crystal; case; functional; remark; result
amorphous In-Ga oxide (In:Ga = 3:1); "O atom (bonded to 2 In and 1 Ga; 3.74 Å from the defect) at an O vacancy holding one H (charge +1; as H on metal; the missing O was bonded to 2 In and 2 Ga; nearest metals Ga at 1.9 Å, In at 2.3 Å, Ga at 2.4 Å, In at 2.5 Å and Ga at 3.4 Å)"; HSE06 on r2SCAN geometries; "such values missed their lab check; a learned potential made the glass; the structure isn't a minimum in HSE06; includes a lasting rearrangement of the glass"; ¹⁷O C_Q 5.70 MHz
amorphous gallium zinc oxide with an atomic Ga:Zn ratio of 5:1; O atom (bonded to 2 Ga and 1 Zn at 1.80 to 1.97 Å), defect-free, quenched sample 7; r2SCAN; "such values missed their lab check; a learned potential made the glass"; "¹⁷O C_Q 4.89 MHz; EFG tensor asymmetry 0.70"
glassy Ga2O3; "O atom (bonded to 3 Ga; 3.76 Å from the defect) (the higher in coupling of 2 such) at interstitial H (charge +1; as a hydroxyl; nearest metals Ga at 2.4 Å, Ga at 2.4 Å, Ga at 2.6 Å, Ga at 2.7 Å and Ga at 3.4 Å)"; HSE06 on r2SCAN geometries; "such values missed their lab check; a learned potential made the glass"; ¹⁷O C_Q 6.33 MHz
amorphous In-Ga-Zn oxide (In:Ga:Zn = 1:3:6); "O atom (bonded to 2 Ga and 1 Zn; 2.88 Å from the defect) at an O vacancy holding one H (charge -1; as H on metal; the missing O was bonded to 1 In, 1 Ga and 2 Zn; nearest metals Zn at 1.6 Å, Zn at 1.8 Å, Ga at 2.2 Å, In at 2.3 Å and Zn at 2.6 Å)"; r2SCAN; "such values missed their lab check; a learned potential made the glass; it may ionize in a larger cell; metals trap two of the electrons, and in HSE06 such forms are almost never as stable as charge +1"; "¹⁷O C_Q 4.75 MHz; EFG tensor asymmetry 0.59"
amorphous Ga-Zn oxide (Ga:Zn = 2:1); "O atom (bonded to 2 Ga and 1 Zn; 2.85 Å from the defect) at interstitial H (charge -1; as H on metal; nearest metals Ga at 1.5 Å, Zn at 2.2 Å, Ga at 2.7 Å, Ga at 3.2 Å and Zn at 3.7 Å)"; LAK on r2SCAN geometries; "such values missed their lab check; a learned potential made the glass; usually not the lowest form at this charge"; ¹⁷O C_Q 3.79 MHz
amorphous indium zinc oxide with an atomic In:Zn ratio of 2:1; "O atom (bonded to 3 In and 1 Zn; 2.76 Å from the defect) at an O vacancy holding one H (charge -1; as H on metal; the missing O was bonded to 4 In; nearest metals In at 1.7 Å, In at 2.4 Å, In at 2.5 Å, In at 2.5 Å and Zn at 2.8 Å)"; r2SCAN; "such values missed their lab check; a learned potential made the glass; it may ionize in a larger cell; metals trap two of the electrons, and in HSE06 such forms are almost never as stable as charge +1; includes a lasting rearrangement of the glass"; "¹⁷O C_Q -1.86 MHz; EFG tensor asymmetry 0.86"
amorphous In-Ga-Zn oxide (In:Ga:Zn = 3:1:1); "O atom (bonded to 1 In and 2 Ga; 3.64 Å from the defect) at interstitial H (charge -1; as H on metal; nearest metals Ga at 1.8 Å, In at 1.9 Å, Zn at 3.0 Å, In at 3.4 Å and In at 3.4 Å)"; HSE06 on r2SCAN geometries; "such values missed their lab check; a learned potential made the glass; usually not the lowest form at this charge"; ¹⁷O C_Q 4.95 MHz
amorphous In-Ga oxide (In:Ga = 2:1); O atom (bonded to 3 In at 2.06 to 2.13 Å), defect-free, quenched sample 3; HSE06 on r2SCAN geometries; "such values missed their lab check; a learned potential made the glass"; ¹⁷O C_Q 5.12 MHz
amorphous indium zinc oxide with an atomic In:Zn ratio of 1:2; "O atom (bonded to 3 In; 3.75 Å from the defect) at an O vacancy holding one H (charge -1; as H on metal; the missing O was bonded to 2 In and 2 Zn; nearest metals Zn at 1.9 Å, In at 1.9 Å, Zn at 2.4 Å, In at 2.6 Å and Zn at 3.0 Å)"; HSE06 on r2SCAN geometries; "such values missed their lab check; a learned potential made the glass; it may ionize in a larger cell; metals trap two of the electrons, and in HSE06 such forms are almost never as stable as charge +1"; ¹⁷O C_Q 4.32 MHz
amorphous gallium zinc oxide with an atomic Ga:Zn ratio of 1:1; O atom (bonded to 2 Ga and 1 Zn at 1.86 to 1.97 Å), defect-free, quenched sample 8; r2SCAN; "such values missed their lab check; a learned potential made the glass"; "¹⁷O C_Q 5.38 MHz; EFG tensor asymmetry 0.74"
amorphous indium gallium oxide with an atomic In:Ga ratio of 1:2; "O atom (bonded to 3 Ga; 2.46 Å from the defect) at an O vacancy (charge +2; the missing O was bonded to 3 Ga; nearest metals Ga at 1.9 Å, Ga at 2.2 Å, Ga at 2.6 Å, In at 2.8 Å and Ga at 3.1 Å)"; LAK on r2SCAN geometries; "such values missed their lab check; a learned potential made the glass; includes a lasting rearrangement of the glass"; ¹⁷O C_Q 5.93 MHz
amorphous In-Ga-Zn oxide (In:Ga:Zn = 1:2:1); "O atom (bonded to 1 In, 2 Ga and 1 Zn; to 1 In, 1 Ga and 1 Zn without the defect; 2.60 Å from the defect) at interstitial H (charge -1; as H on metal; nearest metals Ga at 1.6 Å, Ga at 1.8 Å, Ga at 2.8 Å, In at 3.0 Å and Ga at 3.2 Å)"; LAK on r2SCAN geometries; "such values missed their lab check; a learned potential made the glass; usually not the lowest form at this charge"; ¹⁷O C_Q 1.01 MHz
amorphous In-Ga-Zn-O (In:Ga:Zn = 1:4:1); O atom (bonded to 2 Ga and 1 Zn at 1.82 to 1.93 Å), defect-free, quenched sample 6; HSE06 on r2SCAN geometries; "such values missed their lab check; a learned potential made the glass"; ¹⁷O C_Q 6.15 MHz
amorphous gallium zinc oxide with an atomic Ga:Zn ratio of 1:5; "O atom (bonded to 1 Ga and 3 Zn; 3.34 Å from the defect) at interstitial H (charge -1; as H on metal; nearest metals Zn at 1.6 Å, Zn at 1.7 Å, Zn at 2.8 Å, Zn at 3.1 Å and Zn at 3.2 Å)"; r2SCAN; "such values missed their lab check; a learned potential made the glass; usually not the lowest form at this charge; includes a lasting rearrangement of the glass; the sign means little, as η is near 1"; "¹⁷O C_Q 2.89 MHz; EFG tensor asymmetry 0.97"
amorphous In-Ga-Zn-O (In:Ga:Zn = 2:3:1); O atom (bonded to 1 In, 1 Ga and 2 Zn at 1.87 to 2.19 Å), defect-free, quenched sample 3; r2SCAN; "such values missed their lab check; a learned potential made the glass"; "¹⁷O C_Q 2.43 MHz; EFG tensor asymmetry 0.43"
amorphous indium zinc oxide with an atomic In:Zn ratio of 5:1; "O atom (bonded to 2 In and 1 Zn; 2.70 Å from the defect) at interstitial H (charge +1; as a hydroxyl; nearest metals Zn at 2.4 Å, In at 2.6 Å, In at 2.7 Å, In at 3.0 Å and In at 3.1 Å)"; LAK on r2SCAN geometries; "such values missed their lab check; a learned potential made the glass"; ¹⁷O C_Q 4.25 MHz
amorphous In-Ga-Zn-O (In:Ga:Zn = 1:3:2); "O atom (bonded to 1 Ga and 3 Zn; 2.88 Å from the defect) at interstitial H (charge -1; as H on metal; nearest metals Zn at 1.6 Å, Ga at 1.9 Å, Ga at 2.7 Å, Zn at 2.7 Å and Zn at 3.6 Å)"; r2SCAN; "such values missed their lab check; a learned potential made the glass; usually not the lowest form at this charge"; "¹⁷O C_Q 3.37 MHz; EFG tensor asymmetry 0.77"
amorphous In-Ga-Zn-O (In:Ga:Zn = 3:1:2); "O atom (bonded to 3 In and 1 Zn; 2.47 Å from the defect) at interstitial H (charge -1; as H on metal; nearest metals Zn at 1.7 Å, In at 1.9 Å, In at 2.2 Å, In at 2.8 Å and In at 3.2 Å)"; LAK on r2SCAN geometries; "such values missed their lab check; a learned potential made the glass; usually not the lowest form at this charge; the sign means little, as η is near 1"; ¹⁷O C_Q 1.92 MHz
amorphous In-Ga-Zn-O (In:Ga:Zn = 1:1:4); "O atom (neighbours Zn at 1.99 Å (which has 4 O), In at 2.14 Å (6 O), In at 2.21 Å (5 O), In at 2.44 Å (6 O); 2.55 Å from the defect) at an O vacancy holding one H (charge -1; as H on metal; the missing O was bonded to 1 In and 2 Zn; nearest metals Zn at 1.6 Å, Zn at 1.8 Å, In at 1.8 Å, In at 2.8 Å and Zn at 2.8 Å)"; r2SCAN; "such values missed their lab check; a learned potential made the glass; metals trap two of the electrons, and in HSE06 such forms are almost never as stable as charge +1"; "¹⁷O C_Q 1.43 MHz; EFG tensor asymmetry 0.42"
amorphous indium gallium oxide with an atomic In:Ga ratio of 1:1; "O atom (bonded to 1 In and 2 Ga; to 2 In and 2 Ga without the defect; 3.07 Å from the defect) at interstitial H (charge -1; as H on metal; nearest metals Ga at 1.5 Å, In at 2.3 Å, Ga at 3.2 Å, In at 3.3 Å and Ga at 3.3 Å)"; LAK on r2SCAN geometries; "such values missed their lab check; a learned potential made the glass; usually not the lowest form at this charge"; ¹⁷O C_Q 2.97 MHz
amorphous Ga-Zn oxide (Ga:Zn = 1:2); "O atom (bonded to 1 Ga and 2 Zn; 2.00 Å from the defect) at interstitial H (charge -1; as a hydroxyl; nearest metals Ga at 2.3 Å, Ga at 2.5 Å, Ga at 2.5 Å, Zn at 3.0 Å and Zn at 3.5 Å)"; LAK on r2SCAN geometries; "such values missed their lab check; a learned potential made the glass; metals trap two of the electrons, and in HSE06 such forms are almost never as stable as charge +1"; ¹⁷O C_Q 4.19 MHz
amorphous In-Ga-Zn-O (In:Ga:Zn = 3:2:1); "O atom (bonded to 3 In and 1 Ga; 3.07 Å from the defect) at an O vacancy (charge 0; the missing O was bonded to 1 In, 1 Ga and 1 Zn; nearest metals In at 1.8 Å, Ga at 2.5 Å, Zn at 2.6 Å, Zn at 2.7 Å and In at 3.3 Å)"; r2SCAN; "such values missed their lab check; a learned potential made the glass; it may ionize in a larger cell"; "¹⁷O C_Q 2.49 MHz; EFG tensor asymmetry 0.84"
amorphous In-Zn oxide (In:Zn = 1:3); "O atom (bonded to 3 In; 3.86 Å from the defect) at interstitial H (charge +1; as a hydroxyl; nearest metals Zn at 2.4 Å, Zn at 2.5 Å, Zn at 2.7 Å, In at 2.8 Å and Zn at 3.0 Å)"; HSE06 on r2SCAN geometries; "such values missed their lab check; a learned potential made the glass"; ¹⁷O C_Q 4.76 MHz
InGaZnO4 (amorphous, low density, 5.24 g/cm³); "O atom (bonded to 1 In, 2 Ga and 1 Zn; to 1 In, 1 Ga and 2 Zn without the defect; 2.65 Å from the defect) at an O vacancy holding one H (charge -1; as H on metal; the missing O was bonded to 2 In and 1 Zn; nearest metals In at 1.5 Å, In at 1.8 Å, Zn at 2.1 Å, Ga at 3.3 Å and Zn at 3.5 Å)"; LAK on r2SCAN geometries; "such values missed their lab check; a learned potential made the glass; it may ionize in a larger cell; metals trap two of the electrons, and in HSE06 such forms are almost never as stable as charge +1"; ¹⁷O C_Q -2.58 MHz